| Compound | Symmetry | Case | Theory | Remark | Result |
|---|---|---|---|---|---|
| LiPd₂Sb | Fm-3m, No. 225 | - | DFT-PBEsol | - | density of states within about 0.2 eV of the Fermi level 0.404 states/eV per atom; mean Fermi velocity 8.017 10⁵ m/s; shear modulus (Hill average) 32.56 GPa; Young's modulus (Hill average) 89.80 GPa; elastic constant C11 139.5 GPa; elastic constant C12 116.0 GPa |
| CoCuAl₆ | P-6m2, No. 187 | - | DFT (LDA) | - | density of states within about 0.2 eV of the Fermi level 0.386 states/eV per atom |
| ordered TiS₁.₅Se₀.₅ | P3m1, No. 156 | +0.75% biaxial strain in the (0001) plane | rev-vdW-DF2 | doubtful | density of states within about 0.2 eV of the Fermi level 0.196 states/eV per atom |
| WGeSi | I4mm, No. 107 | -0.75% biaxial strain in the (001) plane | DFT-PBE | - | density of states within about 0.2 eV of the Fermi level 0.187 states/eV per atom; mean Fermi velocity 4.770 10⁵ m/s; energy relative to the unstrained cell 2.277 meV/atom; mean in-plane stress, positive in tension -3.417 GPa |
| TiMo | Cmmm, No. 65 | - | DFT (r2SCAN) | - | density of states within about 0.2 eV of the Fermi level 1.117 states/eV per atom; mean Fermi velocity 4.634 10⁵ m/s |
| In₂Ga₂P₃Bi | Cm, No. 8 | - | DFT-PBEsol | doubtful | density of states within about 0.2 eV of the Fermi level 0.081 states/eV per atom |
| RhAl | R-3m, No. 166 | - | DFT-PBE | - | density of states within about 0.2 eV of the Fermi level 0.743 states/eV per atom; mean Fermi velocity 5.028 10⁵ m/s; shear modulus (Hill average) 66.92 GPa; Young's modulus (Hill average) 177.5 GPa; energy relative to the P3m1 structure -324.6 meV/atom; Poisson's ratio (Hill average) 0.326 |
| Li₂AgNbO₄ | P-6m2, No. 187 | at 12 GPa | DFT-PBE | - | density of states within about 0.2 eV of the Fermi level 0.194 states/eV per atom |
| ordered Nb₀.₂₅Ta₀.₇₅P | Pm, No. 6 | - | DFT (LDA) | - | density of states within about 0.2 eV of the Fermi level 0.399 states/eV per atom |
| NiTa₂ | Fm-3m, No. 225 | - | DFT (r2SCAN) | - | density of states within about 0.2 eV of the Fermi level 1.226 states/eV per atom; mean Fermi velocity 3.189 10⁵ m/s |
| CaHfAg2Sn4 | P4/mmm | - | rSCAN | doubtful | density of states within about 0.2 eV of the Fermi level 0.387 states/eV per atom |
| Li2H | P-3m1 | - | DFT-PBE | - | density of states within about 0.2 eV of the Fermi level 0.183 states/eV per atom; mean Fermi velocity 6.629 10⁵ m/s |
| CuZn₄ | C2/m, No. 12 | - | AM05 | - | density of states within about 0.2 eV of the Fermi level 0.174 states/eV per atom |
| Cu2PdH2 | I4/mmm | on the lattice of Li2PdH2 | rSCAN | - | density of states within about 0.2 eV of the Fermi level 0.207 states/eV per atom |
| W₂MoGeSi₅ | Cm, No. 8 | +3% uniaxial strain along [001], other dimensions held | DFT-PBE | - | density of states within about 0.2 eV of the Fermi level 0.128 states/eV per atom; energy relative to the unstrained cell 14.10 meV/atom; uniaxial stress, positive in tension 10.61 GPa |
| Sr2ZrNbO6 | P4/mmm | at 8 GPa | LAK | - | density of states within about 0.2 eV of the Fermi level 0.221 states/eV per atom |
| ZrMoCN | R3m | - | PW91 | - | density of states within about 0.2 eV of the Fermi level 0.387 states/eV per atom; mean Fermi velocity 4.799 10⁵ m/s |
| HfNb₃ | P4/mmm, No. 123 | - | TPSS | - | density of states within about 0.2 eV of the Fermi level 1.487 states/eV per atom; mean Fermi velocity 4.154 10⁵ m/s |
| IrNiGeSi | Pmn2₁, No. 31 | +4.5% shear strain between [010] and [001] | DFT-PBEsol | - | density of states within about 0.2 eV of the Fermi level 0.195 states/eV per atom; energy relative to the unstrained cell 11.76 meV/atom; shear stress 6.025 GPa |
| Fe2PtCo | Pmmm | - | DFT-PBEsol | - | density of states within about 0.2 eV of the Fermi level 1.067 states/eV per atom; mean Fermi velocity 2.990 10⁵ m/s; spin polarisation near the Fermi level -51.17 %; largest spin moment on one atom 2.641 μB |
| LuTiAl₂O₆ | P4/mmm, No. 123 | - | DFT-PBE | - | density of states within about 0.2 eV of the Fermi level 0.305 states/eV per atom; spin polarisation near the Fermi level 100 %; largest spin moment on one atom 0.959 μB |
| PbSnPBi | R3m | - | DFT-PBE | - | density of states within about 0.2 eV of the Fermi level 0.415 states/eV per atom; mean Fermi velocity 6.978 10⁵ m/s |
| Ti₂PdAu | Pmm2, No. 25 | - | DFT-PBEsol | - | density of states within about 0.2 eV of the Fermi level 1.136 states/eV per atom; mean Fermi velocity 2.641 10⁵ m/s |
| VSSe | P-6m2, No. 187 | spins alternating (0001) planes | PBE+D3(BJ) | - | density of states within about 0.2 eV of the Fermi level 0.523 states/eV per atom; spin polarisation near the Fermi level 39.80 %; largest spin moment on one atom 0.755 μB; energy relative to the ferromagnetic start 3.57 meV per V atom |
| Heusler MnCo₂Ga | - | - | DFT (r2SCAN) | - | density of states within about 0.2 eV of the Fermi level 0.647 states/eV per atom; mean Fermi velocity 2.353 10⁵ m/s; spin polarisation near the Fermi level 19.84 %; shear modulus (Hill average) 99.75 GPa; Young's modulus (Hill average) 254.0 GPa; elastic constant C11 255.4 GPa |
| B2 PdCu | Pm-3m | - | DFT (r2SCAN) | doubtful: the average over energy may be far from the value at the Fermi level itself, and can even change the other way | density of states within about 0.2 eV of the Fermi level 0.851 states/eV per atom |
| Cr₃FeSi₄ | R3, No. 146 | +1.2% biaxial strain in the (0001) plane | DFT-PBE | - | density of states within about 0.2 eV of the Fermi level 0.733 states/eV per atom; spin polarisation near the Fermi level -9.77 %; largest spin moment on one atom 0.878 μB; energy relative to the unstrained cell 4.131 meV/atom; mean in-plane stress, positive in tension 4.591 GPa |
| NiSi | Fm-3m, No. 225 | - | RPBE | - | density of states within about 0.2 eV of the Fermi level 0.618 states/eV per atom; mean Fermi velocity 7.694 10⁵ m/s; energy relative to the P213 structure 455.0 meV/atom |
| RhCu₂ | P-3m1, No. 164 | - | LAK | - | density of states within about 0.2 eV of the Fermi level 0.772 states/eV per atom |
| HfCl₃ | P6₃/mcm, No. 193 | at 0.5 GPa | revTPSS | doubtful | density of states within about 0.2 eV of the Fermi level 0.358 states/eV per atom |
| PdPtSbPb | P3m1, No. 156 | - | DFT-PBEsol | - | density of states within about 0.2 eV of the Fermi level 0.446 states/eV per atom; mean Fermi velocity 7.634 10⁵ m/s |
| ordered GaAs₀.₂Sb₀.₈ | R3m, No. 160 | +1% biaxial strain in the (10-10) plane | DFT-PBEsol | - | density of states within about 0.2 eV of the Fermi level 0.026 states/eV per atom; energy relative to the unstrained cell 1.669 meV/atom; mean in-plane stress, positive in tension 1.070 GPa |